First-principles data

Formula, Symmetry, System, Method, Remark, Result, measured
2H-TaS2, P63/mmc, "sheet, 2 layers", PBE+D3(BJ), -, density of states within about 0.2 eV of the Fermi level 0.745 states/eV per atom, -
Cu3Ti-type Cu3Sn(100), -, 8.5 Å film, PBEsol, -, surface energy 1.08 J/m2, -
HfZrTi2N4, I4/mmm, "Pb substituting for Hf, 1 in 4", PET-MAD-S 1.6 (machine-learned potential), -, substitution energy 8.13 eV, -
BaPbTi2O6, "I4mm, tetragonal", "zirconium replacing titanium (Zr_Ti), 1 in 6", PBEsol, -, lattice constant a 5.613 Å; lattice constant c 8.233 Å; mean distance from the doped site to its 5 nearest neighbours 2.052 Å; change in volume per atom 2.235 %, -
B1 hafnium mononitride, -, "carbon replacing nitrogen (C_N), 1 in 16", optB88-vdW, -, density of states within about 0.4 eV of the Fermi level 0.294 states/eV per atom, -
CdP2, Pna21, "neutral P interstitial, 24-atom cell, Cd-rich", PBE, -, defect formation energy 2.10 eV, -
hexagonal diamond elemental silicon(11-20), -, "7.7 Å film, hydrogen-capped", PBE0@PBE, -, ionization energy 5.63 eV, -
ordered CuBr0.75Cl0.25, "P-43m, cubic", -, LDA, -, energy of formation -0.44 eV/atom, -
Bi3SbTe6, "P1, triclinic", "neutral tellurium monovacancy (V_Te) (site 2 of 6), 30-atom cell", r2SCAN+D3(BJ), -, mean outward shift of the defect site's first shell of neighbours -0.116 Å; largest shift of a host atom 0.529 Å, -
Pd4Ni2Sn3, Amm2, -, TPSS, -, density of states within about 0.4 eV of the Fermi level 0.348 states/eV per atom, -
B20 PtGa, -, -, PBE, -, lattice constant a 4.972 Å, a = 4.9 Å (FeSi type (B20))
InAlS3, P63/mmc, "neutral Li interstitial, 30-atom cell, from the pure elements", PBEsol, -, defect formation energy -0.40 eV, -
MnP-type NiSi, Pnma, -, LDA, -, density of states within about 0.2 eV of the Fermi level 0.240 states/eV per atom, -
ordered HfTe1.5S1.5, -, "neutral hafnium monovacancy (V_Hf) (7-fold site) in a sheet, under +1% of biaxial strain in its plane, 32-atom cell", PBEsol, -, work function 4.75 eV, -
rutile-type silicon dioxide(100), -, 8.5 Å film, MS2, doubtful: it includes the strain energy of another functional's geometry, surface energy 1.37 J/m2, "SiO2 (phase not stated): mean surface energy = 0.2577 J/m² (powder, filler surface in air, sum of dispersion and polar components, gravimetric wetting measurement)"
B2 MgAg, Pm-3m, -, PBE, -, lattice constant a 3.333 Å; density 5.926 g/cm³; mean distance to the nearest neighbour 2.887 Å; mean distance from Mg to its 8 nearest neighbours 2.887 Å, "a = 3.311 Å (B2), density = 6.042 g/cm³ (single crystal, 298 K)"
Bi2RuFeO6, "R3, rhombohedral", "cadmium replacing ruthenium (Cd_Ru), 1 in 4", PBE, not the ground state; doubtful, substitution energy -1.31 eV, -
HgZnTe2, P63mc, -, r2SCAN0, -, calculated widest gap near the Fermi level 1.692 eV; calculated gap between filled and empty levels 1.692 eV, -
ordered Na0.5Li0.5Cl(110), "P4/mmm, tetragonal", 10.7 Å film, PBEsol, -, ionization energy 6.75 eV, -
WC-type niobium mononitride, "P-6m2, hexagonal", -, r2SCAN, -, lattice constant a 2.953 Å; lattice constant c 2.876 Å, "a = 2.95 Å (WC type, Nb-rich limit of homogeneity range)"
BiSbTe3, "R3m, rhombohedral", "two-dimensional structure, 1 layer", HSE06, -, calculated band gap 1.16 eV, -
CoAgAl2, "P4/mmm, tetragonal", "neutral cobalt-on-silver antisite defect (Co_Ag), under -2.4% of biaxial strain in the (001) plane (on the ordered crystal's own axes), 32-atom cell", PBEsol, -, mean outward shift of the defect site's first shell of neighbours -0.068 Å; largest shift of a host atom 0.083 Å, -
Sr2LaIn, "Fm-3m, cubic", -, PBE, -, density of states within about 0.4 eV of the Fermi level 1.567 states/eV per atom; elastic constant C11 12.00 GPa; elastic constant C12 25.03 GPa; elastic constant C44 18.80 GPa; highest zone-centre vibration of the computed cell 99.59 cm⁻¹, -
TiVGe2Si2, F222, "neutral V vacancy, 36-atom cell", r2SCAN+rVV10+SOC, -, density of states within about 0.4 eV of the Fermi level 0.380 states/eV per atom, -